DFT results

According to r2SCAN+rVV10, Nb_3 cluster on the clean GaAs(110) surface (most stable configuration found, no reaction with the surface) (remark: this method missed its lab check; an atom lies within the surface; rests on an intact structure that is metastable against reacting with the surface; the flat form isn't level) has a reaction energy for cluster(N) → cluster(N−1) + isolated adatom, all adsorbed of 2.58 eV.
According to HISS, a Ga vacancy near the Al2O3/In0.5Ga0.5As(110) interface (5.0 Å into the In0.5Ga0.5As from interface 1, the upper (110) face of In0.5Ga0.5As against Al2O3, at a site bonded to 4 As, Fermi level at the VBM of In0.5Ga0.5As, against α-Ga) (remark: one site in one model; the defect moves or rebonds away from this site; a hybrid's energy for a metal is a doubtful reference; not checked against measurements) has an E^f (q = +1) of 2.74 eV.
According to r2SCAN+rVV10, a Cl atom (in AlCl2; bonded to Al) of reacted AlCl3 (split into AlCl2 (on Hf and O) and Cl (on Hf)) on hydroxylated (001) face of monoclinic-phase HfO2 bearing 7.6 bridging OH groups per square nanometer (at a coverage of 0.95/nm²) (remark: other products may be lower) has a bond distance R(Cl–Al) of 2.13 Å and a perpendicular height above the outermost heavy atom of the adsorbate-free substrate of 2.8 Å.
At the ωB97M-V/SMD//B3LYP-D4 with no outer waters level, the aqueous equilibrium [TiO(OH)4]²⁻ + C6H6O ⇌ [TiO(C6H5O)(OH)3]²⁻ + H2O (ligand, in any protonation state: phenolate) (remark: not checked against measurements, and ωB97M-V/SMD's mean absolute error on binding constants is 9.3 log units) shows a log K value for the reaction at 25 °C of 2.6 and a Δ_rG° at 25 °C of -14.9 kJ/mol.
According to LAK ΔSCF on r2SCAN geometries, a Ga atom (neighbours O at 1.84, 1.88, 1.95 and 1.97 Å; H at 1.80 Å; nearest metal Ga at 2.76 Å; 1.8 Å from the defect) at interstitial H (charge -1; as H on metal; nearest metals Ga at 1.8 Å, In at 2.0 Å, In at 2.1 Å, Ga at 3.0 Å and Ga at 3.6 Å) in non-crystalline In-Ga oxide of metal composition In:Ga = 1:2 (remark: not checked against measurements; a learned potential made the glass; usually not the lowest form at this charge; without the cell's charged background, about 0.2 eV higher per unit of positive charge) has a core-electron binding energy shift ΔCEBE of Ga 2p from the Ga mean in the defect-free film of 0.04 eV.
According to HSE06, substitutional Ca on the Ga site neighboring substitutional Al on the Ga site (Ca_Ga–Al_Ga) in wurtzite gallium(III) nitride (space group P6_3mc) (charge 0, spin 1/2, about C1 symmetry, nucleus: Ga with 4 N at 1.93 to 1.95 Å, 3.38 Å from the atom with the most spin) (remark: the isotropic part lacks core polarization) has an A_iso(⁶⁹Ga) of -11.3 MHz and a b(⁶⁹Ga) (axial hf term, A∥ = a + 2b) of 0.53 MHz.
According to harmonic transition-state theory on rev-vdW-DF2, *CH3CH2OH → *CH3CH2O + *H on CH2CHCHCH2*-precovered Ru(0001), 2.0 CH2CHCHCH2* nm⁻² (1.02 nm² surface supercell) (remark: this method missed its lab check on clean surfaces' barriers; any barrier to entering the layer is left out) has a log10 of the probability of reaction per impinging gas molecule at 300 °C, provided the layer does not block it of -1.3.
According to HISS, N on O's site near the interface of amorphous Al2O3 on amorphous InGa3Zn2O8 (1.1 Å into the amorphous InGa3Zn2O8 from interface 1, at a site bonded to 2 Ga + 1 In, Fermi level at the VBM of amorphous InGa3Zn2O8, against N2 molecules and O2 molecules) (remark: one site in one model; includes a wider rearrangement of the stack; not converged with the cell's size; an unsure charge correction; its depth differs with its charge; not checked against measurements) has an E^f (q = +4) of -6.13 eV.
At the LAK on r2SCAN geometries level, a Zn atom (bonded to 4 O; to 5 O without the defect; 2.37 Å from the defect) at an O vacancy (charge 0; the missing O was bonded to 2 In, 1 Ga and 1 Zn; nearest metals In at 1.9 Å, Ga at 2.2 Å, Zn at 2.4 Å, In at 2.8 Å and Ga at 3.5 Å) in amorphous 2:3:1 indium-gallium-zinc oxide (remark: such values missed their lab check; a learned potential made the glass) shows a ⁶⁷Zn NMR quadrupolar coupling parameter C_Q of 32.6 MHz.
According to (RPA+rSE)@PBEsol//r2SCAN+rVV10, the reaction Br(surface) + HF(g) → F(surface) + HBr(g) on F-exchanged Si(100)-(2×1):Br (one Br per dimer atom) with 3.4 Br per nm² converted to F (surface unit cell of 1.18 nm²) (remark: r2SCAN+rVV10 missed its lab check on metals) has a mean reaction energy between zero coverage and this coverage of -0.20 eV.
At the DD-r2SCAN level, Sn on In's site next to interstitial H in zinc-blende InP (space group F-43m) (in its lowest form at each charge) (remark: the pair may not be bound) shows a relaxation volume at charge +2, Fermi level at the top of the valence band of 16.7 Å³, a defect relaxation volume in charge state +2 at E_F = E_CBM of 44.8 Å³, a biaxial strain coefficient of the defect formation energy ((001) plane, tensile positive), lowest value over all orientations, charge state +2, Fermi energy at the valence-band edge of -81 meV/%, a maximum dE_f/dε over defect orientations for biaxial tensile strain in the (001) plane, q = +2, E_F at the VBM of -61 meV/%, a strain derivative of the defect formation energy for uniaxial stress along [110] (tensile strain positive), charge state +2, E_F at the VBM, minimum over defect orientations of -56 meV/% and a formation energy change per unit tensile strain under [110] uniaxial stress, highest value over orientations, q = +2, E_F at the valence band maximum of -23 meV/%.
According to HSE06 band edges on the r2SCAN+rVV10 line-up, a hexagonal wurtzite Ga0.67Sc0.33N(0001) slab between the N-terminated (111) surfaces of two VN electrodes shorted together (monodomain ordered-alloy ferroelectric (zigzag minority-cation chains) 8 cation layers thick, B1 VN constrained to its in-plane lattice, abrupt interfaces) (remark: this method missed its lab check; an electrode reconstructed) has a conduction-band offset from the electrode Fermi level (P away from the interface) of 2.95 eV, an n-type SBH (polarization into the interface) of 2.59 eV, a hole barrier height for polarization directed away from the interface of 1.34 eV and a p-type Schottky barrier with polarisation pointing towards the interface of 1.69 eV.